DFT results

## trigonal C2N4Si5 in No. 157
DFT-PBE results
density: 3.05 g/cm³
E_hull (compound itself excluded from the hull): 21 meV per atom
cohesion energy: 6.15 eV atom⁻¹

## orthorhombic AlCsI2Se in No. 71
DFT-PBE results
density: 3.51 g/cm³
E_hull (compound itself excluded from the hull): 3 meV per atom
cohesion energy: 3.00 eV atom⁻¹

## hexagonal BCoW in No. 189
DFT (r2SCAN) results
density: 13.77 g/cm³
E_hull (compound itself excluded from the hull): 93 meV per atom
cohesion energy: 6.57 eV atom⁻¹
DOS(EF): 0.51 per eV per atom
experiment: BCoW (Pnma): density = 13.69 g/cm³

## CeNi2Al in P63/mmc
DFT (r2SCAN) results
density: 7.07 g/cm³
cohesion energy: 4.71 eV atom⁻¹
DOS(EF): 0.758 per eV per atom

## NaCu2VSe4 in Cc
r2SCAN+rVV10 results
density: 4.55 g/cm³
E_hull (compound itself excluded from the hull): 24 meV per atom
cohesion energy: 3.84 eV atom⁻¹

## KAgBi2O4 in P-1
DFT (r2SCAN) results
density: 7.22 g/cm³
E_hull (compound itself excluded from the hull): 55 meV per atom
cohesion energy: 3.59 eV atom⁻¹

## monoclinic Cs2O5Ti2 in No. 12
DFT (r2SCAN) results
density: 4.54 g/cm³
E_hull (compound itself excluded from the hull): -16 meV per atom
cohesion energy: 5.67 eV atom⁻¹

## rhombohedral MoS3W in No. 160
r2SCAN+rVV10 results
density: 7.51 g/cm³
E_hull (compound itself excluded from the hull): 323 meV per atom
cohesion energy: 5.27 eV atom⁻¹
DOS(EF): 0.73 per eV per atom

## Th3GaN in Pm-3m
DFT (r2SCAN) results
density: 10.75 g/cm³
E_hull (compound itself excluded from the hull): 152 meV per atom
cohesion energy: 5.88 eV atom⁻¹
DOS(EF): 0.88 per eV per atom

## monoclinic Bi2GaMnO6 in No. 15
r2SCAN+U+rVV10 results
density: 8.77 g/cm³
E_hull (compound itself excluded from the hull): 40 meV per atom

## Ti3Ni3GaSi2 in P-62m
DFT-PBE results
density: 6.06 g/cm³
E_hull (compound itself excluded from the hull): 36 meV per atom
cohesion energy: 5.37 eV atom⁻¹
DOS(EF): 0.70 per eV per atom

## monoclinic KO4V2 in No. 11
r2SCAN+U results
density: 3.58 g/cm³
E_hull (compound itself excluded from the hull): 25 meV per atom

## CsAuICl2 in I4/mmm
r2SCAN+rVV10 results
density: 5.14 g/cm³
E_hull (compound itself excluded from the hull): 45 meV per atom
cohesion energy: 2.84 eV atom⁻¹

## trigonal Be5Mn in No. 164
DFT (r2SCAN) results
density: 3.21 g/cm³
cohesion energy: 3.78 eV atom⁻¹
DOS(EF): 0.26 per eV per atom

## orthorhombic OS2SrZn2 in No. 31
DFT-PBE results
density: 4.11 g/cm³
E_hull (compound itself excluded from the hull): -24 meV per atom
cohesion energy: 3.67 eV atom⁻¹

## tetragonal Cs5GdTe4 in No. 82
DFT-PBE results
density: 3.44 g/cm³
E_hull (compound itself excluded from the hull): 53 meV per atom
cohesion energy: 2.83 eV atom⁻¹

## rhombohedral AlB6V2 in No. 166
DFT (r2SCAN) results
density: 4.44 g/cm³
E_hull (compound itself excluded from the hull): 10 meV per atom
cohesion energy: 6.09 eV atom⁻¹
DOS(EF): 0.20 per eV per atom

## orthorhombic N2SnZn in No. 33
r2SCAN+rVV10 results
density: 6.59 g/cm³
E_hull (compound itself excluded from the hull): -107 meV per atom
cohesion energy: 3.84 eV atom⁻¹

## monoclinic Cl4CrK2 in No. 14
r2SCAN+rVV10 results
density: 2.42 g/cm³
E_hull (compound itself excluded from the hull): 3 meV per atom
cohesion energy: 3.50 eV atom⁻¹

## hexagonal BeLi2Si in No. 194
DFT-PBE results
density: 1.53 g/cm³
E_hull (compound itself excluded from the hull): -7 meV per atom
cohesion energy: 3.08 eV atom⁻¹
DOS(EF): 0.10 per eV per atom

## rhombohedral AsF6Na in No. 148
DFT (r2SCAN) results
density: 3.24 g/cm³
E_hull (compound itself excluded from the hull): -184 meV per atom
cohesion energy: 3.74 eV atom⁻¹

## Li3CuS2 in R-3c
DFT (r2SCAN) results
density: 2.53 g/cm³
E_hull (compound itself excluded from the hull): 71 meV per atom
cohesion energy: 3.54 eV atom⁻¹

## monoclinic CdH3I2N in No. 8
optB86b-vdW results
density: 4.43 g/cm³
E_hull (compound itself excluded from the hull): -7 meV per atom

## trigonal HfI6Li2 in No. 149
r2SCAN+rVV10 results
density: 5.26 g/cm³
E_hull (compound itself excluded from the hull): 37 meV per atom
cohesion energy: 3.24 eV atom⁻¹